First-principles data

Calculations on cleavage on the (100) plane of Pb (Fm-3m) with r²SCAN (remark: this method missed its lab check; leaves out plastic flow and lattice trapping) yield a Griffith fracture toughness K_Ic (min. over crack front orientations) of 0.15 MPa m^0.5 and an ideally brittle (Griffith) mode I toughness, maximised over crack front orientation of 0.161 MPa m^0.5. With r²SCAN, we obtain for cleavage on the (0001) plane of TaN (P-62m) (ε-phase structure) (remark: this method missed its lab check; r2SCAN probably overstates the clean faces' magnetism; leaves out plastic flow and lattice trapping) a mode I Griffith fracture toughness of 1.98 MPa m^0.5.